Computed values

TiSiO4 (space group P2) (+1.5% uniaxial strain along [010]) was studied in rigid-ion Morse (force field), where its volume equals 15.8 Å³/atom. trigonal In3P2As (space group P3m1, no. 156) was studied in GGA-PBEsol, where its volume equals 26.3 Å³/atom.